First-principles data

When PbMnZnF6 (P312) is calculated with rSCAN (remark: doubtful: it includes the strain energy of another functional's geometry), the E_form is -2.7 eV atom⁻¹.
We ran GGA-PBEsol on orthorhombic Cu₂PbSe₂Te (Imm2, #44) and found that its E_form is -0.1 eV atom⁻¹.
When W3Ge4 (I4/mmm) is calculated with rev-vdW-DF2 (remark: doubtful: it includes the strain energy of another functional's geometry), the E_form is 0.1 eV atom⁻¹.
When orthorhombic Sc₂PSe (Pmmn, #59) is calculated with r²SCAN, the E_form is -1.9 eV atom⁻¹.
When orthorhombic Mo₄Co₂NiRu (Pmm2, #25) is calculated with r²SCAN+rVV10 (remark: doubtful: it includes the strain energy of another functional's geometry), the E_form is 0.1 eV atom⁻¹.
We ran RPA@r²SCAN on cubic SrSnS₃ (Pm-3m, #221) and found that its E_form is -1.0 eV atom⁻¹.
We ran GGA-PBEsol on trigonal NiAgB₂F₈ (P-3m1, #164) and found that its E_form is -2.1 eV atom⁻¹.
When orthorhombic LaSc₃O₆ (Imm2, #44) is calculated with GGA-PBEsol, the E_form is -3.5 eV atom⁻¹.
We ran PET-OMat-S (machine-learned potential) on orthorhombic Ga₃AlNSb₃ (Pmm2, #25) and found that its E_form is 0.0 eV atom⁻¹.
We ran GGA-PBEsol on rhombohedral BaIrCu₂ (R-3m, #166) and found that its E_form is 0.0 eV atom⁻¹.
We ran AM05 on tetragonal BaMgAuSi₂ (I-4m2, #119) and found that its E_form is -0.5 eV atom⁻¹.
We ran PET-OMat-S (machine-learned potential) on monoclinic LiSeAsTe (Cm, #8) and found that its E_form is -0.4 eV atom⁻¹.